formula, symmetry, system, measured, theory, remark, CBM depth below vacuum [eV]
ordered Zr0.5Hf0.5O2, P2/c, "(001) face, 7.9-Å-thick slab", -, RPBE, -, 2.03
aluminum antimonide, -, "(110) face, 13.1-Å-thick slab", "electron affinity 3.6 eV (single crystal, (110) face, 300 K)", HSEsol, -, 4.12
thorium silicate, I4_1/amd, "(110) face, 5.0-Å-thick slab", -, LDA, -, 3.38
ordered Hf0.5Ti0.5S2, C2/c, "2D sheet, layer count 1", -, r2SCAN, -, 5.56
AlBN2, Pmc2_1, "(010) face, 10.0-Å-thick slab", -, PBEsol, -, 3.25
indium nitride, -, "(10-10) face, 9.2-Å-thick slab", InN (P63mc): electron affinity 5.8 eV, PBEsol, -, 4.85
Sn2PbSeTe2, P3m1, "(11-20) surface, 6.6 Å film", -, PBE, -, 3.81
Al3P2As, Imm2, "(100) surface, 7.8 Å film", -, revPBE+D3(BJ), -, 4.07
SnSb2Se2Te2, R3m, "2D sheet, layer count 1", -, LAK, doubtful, 4.52
Al4Ga2Se3S3, -, 2D sheet, -, LDA, -, 3.95
Sr2HfO4, Pbam, "(010) surface, 15.5 Å film", -, PBE0@PBE, -, 0.89
Cs2PdF6, Fm-3m, "(110) face, 9.5-Å-thick slab", -, r2SCAN, -, 5.03
Li3AuS2, Ibam, "(010) face, 11.2-Å-thick slab", -, PBE, -, 1.99
orthorhombic zinc monoarsenide, -, "(010) face, 11.0-Å-thick slab", -, PW91, -, 4.03
GePtS2Se2, P2/m, "2D sheet, 2L", -, rVV10, -, 4.96
rutile-type zirconia, -, "(001) face, 8.1-Å-thick slab", ZrO2 (phase not stated): electron affinity 2.4 eV, LAK, -, 1.89